Simulation summary

crystal, symmetry, system, method, remark, result
4H-silicon carbide, "P63mc, No. 186", "As–vacancy complex (As_Si–Va_C), hk configuration, Si(h) and C(k) sites, total magnetic moment 0 μ_B for q = +3 and 1 μ_B for q = +2", HSE06 + one-dimensional multiphonon theory, "the pair isn't bound at some charges; the repulsion is overstated; such values missed their lab check badly, and real capture can be far faster", "direct multiphonon hole capture cross-section at room temperature, charge state +2 1.7e-19 cm²; direct multiphonon hole capture cross-section at 150 K, charge state +2 5.6e-21 cm²; direct multiphonon hole capture cross-section at 450 K, charge state +2 8.5e-19 cm²; direct multiphonon rate coefficient for hole capture at room temperature into the defect with initial charge q = +2 1.6e-12 cm³/s; local Arrhenius activation energy of the cross-section for capturing a hole at charge +2, near 300 K 0.11 eV"
monoclinic hafnium oxide, -, "Se at the O position (Se_O), 4-fold Hf-coordinated O site, mean distance 2.20 Å, total magnetic moment 0 μB for q = +4 and 1 μB for q = +3, metastable configuration for q = +3", HISS + one-dimensional multiphonon theory with HSE06 coupling, "it has rearranged away from the named sites; one charge is never the lowest (negative U); an unsure charge correction; the host also self-traps holes; the repulsion is overstated; depends on where the coupling is taken; such values missed their lab check badly, and real capture can be far faster", "direct multiphonon hole capture cross-section at room temperature, charge state +3 1.5e-23 cm²"
quartz (silica), "P3221, No. 154", "native O interstitial (O_i), total magnetic moment 1 μB for q = -1 and 0 μB for q = -2, metastable configuration at q = -1", r2SCAN + one-dimensional multiphonon theory with HSE06 coupling, "the repulsion is overstated; depends on where the coupling is taken; such values missed their lab check badly, and real capture can be far faster", "direct nonradiative multiphonon electron capture cross section at room temperature, initial charge state -1 1.4e-20 cm²"
wurtzite gallium nitride, "P63mc, No. 186", "Mo interstitial (Mo_i), net spin moment: 3 μB for charge +3, 2 μB for charge +2", HISS + one-dimensional multiphonon theory with HSE06 coupling, "from an extrapolated curve; other routes probably dominate; such values missed their lab check badly, and real capture can be far faster", "direct nonradiative multiphonon electron capture cross section at room temperature, initial charge state +3 3.9e-20 cm²"
β-Si3N4, P63/m, "Ga on Si's site, net spin 1 μB at charge 0 and 0 μB at charge -1", DD-r2SCAN + one-dimensional multiphonon theory with HSE06 coupling, "from an extrapolated curve; near or past the s-wave limit, so it only shows fast capture; such values missed their lab check badly, and real capture can be far faster", "direct multiphonon hole capture cross-section at room temperature, charge state -1 1.1e-13 cm²"
IGZO, "P2/m, No. 10", "vacant O site (Va_O), cations ordered, O site, first shell of 1 Ga + 3 In with mean distance 2.15 Å, m_tot = 0 μB at q = +2 and 1 μB at q = +1, metastable (not lowest-energy) state at q = +1", DD-r2SCAN + one-dimensional multiphonon theory with HSE06 coupling, "one charge is never the lowest (negative U); from an extrapolated curve; near or past the s-wave limit, so it only shows fast capture; such values missed their lab check badly, and real capture can be far faster", "direct nonradiative multiphonon electron capture cross section at room temperature, initial charge state +2 6.7e-12 cm²"
diamond cubic Si, Fd-3m, "B on Si's site next to Zn on Si's site, net spin 0 μB at charge -1 and 1 μB at charge -2", r2SCAN + one-dimensional multiphonon theory with HSE06 coupling, "the pair isn't bound at some charges; the carrier changes its orbital on the way; such values missed their lab check badly, and real capture can be far faster", "direct nonradiative multiphonon electron capture cross section at room temperature, initial charge state -1 1.3e-16 cm²"
sphalerite zinc selenide, -, "Ni at the Zn position (Ni_Zn), net spin moment: 2 μB for charge 0, 1 μB for charge -1", r2SCAN + one-dimensional multiphonon theory with HSE06 coupling, "other routes probably dominate; such values missed their lab check badly, and real capture can be far faster", "direct nonradiative multiphonon electron capture cross section at room temperature, initial charge state 0 1.2e-17 cm²"